When the aqueous cleavage of the Si-H bond of Si(OSiH3)3-H (a cluster model of silicon's native oxide) by acid hydrolysis with H3O⁺ (3 additional explicit H₂O, etchant at 1 mol L⁻¹, associative reaction path) is calculated with PBE0-D3(BJ)/SMD//B3LYP-D4 (remark: this method missed its lab check; the change with temperature is unreliable; probably too high, as the hydronium must stay beside the bond), the log10 of the Eyring rate constant per bond (s⁻¹) at 80 °C and 1 M etchant is -8.5 and the log10 of the Eyring rate constant per bond (s⁻¹) at 160 °C and 1 M etchant is -6.7.